DFT results

Calculations on C2CeLiN4 in P2_1/m, #11 with hybrid DFT (HSE06) yield a computed bandgap of 3.74 eV.
With DFT (r2SCAN), we obtain for MgN2Ti in I4_1/amd, #141 a band gap pressure coefficient of -5.8 meV/GPa, a computed band gap volume deformation potential of 1.28 eV, a computed V(∂E_g^dir/∂V) of 1.28 eV and a bulk modulus of elasticity of 221 GPa.
Calculations on Ba2FeO6Ti in P3m1, #156 with r2SCAN+U yield a spin polarization P of the electric current of 100 %.
With DFT (r2SCAN), we obtain for Mg2PdPt2Sc2Zn in P-4m2, #115 a Sc 3d partial density of states at the Fermi level per eV per Sc atom of 0.84, a Pd 4d partial density of states at the Fermi level per eV per Pd atom of 0.19, a Pt 5d partial density of states at the Fermi level per eV per Pt atom of 0.21 and a Zn 3d partial density of states at the Fermi level per eV per Zn atom of 0.010.
Calculations on CrInO6U in P-31c, #163 with hybrid DFT (HSE06) yield a computed min. direct gap of 2.86 eV and a computed band-gap energy (incl. SOC) of 2.69 eV.
With DFT (r2SCAN), we obtain for Pb2PtO4 in Pbam a bulk modulus of elasticity of 37.0 GPa.
Calculations on OSbSc2 in Pmmn, #59 with DFT (r2SCAN) yield a real part of the relative permittivity at 633 nm of 5.6 and a dielectric loss factor ε″ at 633 nm wavelength of 9.1.
With DFT (r2SCAN), we obtain for Fe4IrRh in C2/m, #12 a modulus of the Fe atomic spin moment with SO coupling of 3.13 μB, a modulus of the Rh atomic spin moment with SO coupling of 1.06 μB, a modulus of the Ir atomic spin moment with SO coupling of 0.85 μB and a total spin magnetic moment with spin-orbit coupling of 13.95 μB per formula unit.
Calculations on Ag3GaO8Pd3 in C2/m, #12 with hybrid DFT (HSE06) yield a computed min. direct gap of 1.34 eV.
With hybrid DFT (HSE06), we obtain for KPt2Se3 in R-3m, #166 a computed bandgap of 1.56 eV.
With r2SCAN+rVV10, we obtain for C20H26FNO2 in P1, #1 a 2p orbital population per N atom (occupied states) of 3.4, a band center ε_2p − E_VBM of occupied N states of -3.06 eV, a 2p orbital population per F atom (occupied states) of 5.2 and a band center ε_2p − E_VBM of occupied F states of -5.13 eV.
Calculations on C12H12ClFN2O3 in P-1, #2 with r2SCAN+rVV10 yield an electron effective mass along an axis tilted 18 degrees from [110] of 4.1 mₑ and an electron effective mass along an axis tilted 22 degrees from [1−10] of 20 mₑ.
Calculations on starkeyite (MgSO4·4H2O) with hybrid DFT (HSE06) yield a computed bandgap of 7.42 eV.
Calculations on Cs2CaZn2S4 in C2/m with r2SCAN+rVV10 yield a 5p orbital population per Cs atom (occupied states) of 6.0, a band center ε_5p − E_VBM of occupied Cs states of -8.03 eV, a 3d orbital population per Zn atom (occupied states) of 10, a band center ε_3d − E_VBM of occupied Zn states of -6.14 eV, a 3p orbital population per S atom (occupied states) of 5.3 and a band center ε_3p − E_VBM of occupied S states of -1.69 eV.
With DFT (r2SCAN), we obtain for Ba3KO6Ru in R-3c, #167 a m_e* in the ab plane of 18 mₑ and an effective mass of electrons along the crystallographic c axis of 24 mₑ.
Calculations on Ge3Ir4Sr2Ta in P-4m2, #115 with DFT (r2SCAN) yield a 4p orbital population per Ge atom (occupied states) of 3.0 and a normalized first moment of the occupied Ge 4p projected density of states about E_F of -3.99 eV.